{"compound": "LiIrPtAl", "space_group": "F-43m", "method": "DFT-PBEsol", "resistivity of a square wire of width 8 nm at 300 K, including spin-orbit coupling [uOhm cm]": 14.5}
{"compound": "LiGeBO4", "space_group": "P63", "method": "r2SCAN+rVV10", "theoretical density [g/cm³]": 2.75, "atomisation energy per atom [eV/atom]": 5.54}
{"compound": "Ac2O2Te", "space_group": "I4/mmm", "method": "DFT-r2SCAN", "enthalpy of formation [eV/atom]": -3.29}
{"compound": "Tl2TeCl6", "space_group": "R-3", "method": "G0W0 with the Bethe-Salpeter equation (from r2SCAN)", "lowest G₀W₀-BSE excitation energy at Q = 0 [eV]": 3.80, "theoretical excitonic binding energy entering the optical bandgap [eV]": 0.47}